DFT results

an O vacancy with added F near the interface of amorphous Al2O3 on amorphous SiO2, 1.2 Å into the amorphous Al2O3 from interface 1; HSE06 (remark: one site in one model; shallow levels aren't counted); stable charge q between the valence and conduction band edges of a-Al₂O₃: 1 e